## MgNaBN2 (No. 119), uniaxially strained by -1.5% along [001]
DFT (r2SCAN) results
mean lateral strain ε_lat: 0.532 %